{"formula": "Ni4BeSi", "sg": "P4/mmm", "xc": "r2SCAN", "modulus of rigidity (G) [GPa]": 116, "elastic modulus (E) [GPa]": 298}
{"formula": "Na4HgP2", "sg": "#166", "xc": "HSE06+D3", "calculated direct gap Eg^dir [eV]": 1.98, "crystallographic density Dx [g cm⁻³]": 3.45, "ΔE vs. competing phases [meV per atom]": 26}